amorphous SiO2 with 4.1 OH/nm², reaction O-H* + Hf(OtBu)4 → O-Hf(OtBu)3* + tBuOH (Hf(OtBu)4 = tetrakis(tert-butoxo)hafnium) at a full inhibitor layer of acetic acid (bound by AcOH + OH* → C2H3O2* + H2O; 3.4 per nm²), A = 1.45 nm², P = 10 Pa
functional: transition-state theory on HSE06-D3(BJ)//r²SCAN+rVV10
remark: not checked against measurements; an unconfirmed saddle; one patch of a glass that a learned potential made; the separated products may be too high; the slab has a lower form; with estimated vibrations
lg(r_net / s⁻¹) per site, competing pathways excluded, T = 150 °C: -3.9
lg(r_net / s⁻¹) per site, competing pathways excluded, T = 250 °C: -4.2
lg(r_net / s⁻¹) per site, competing pathways excluded, T = 350 °C: -4.4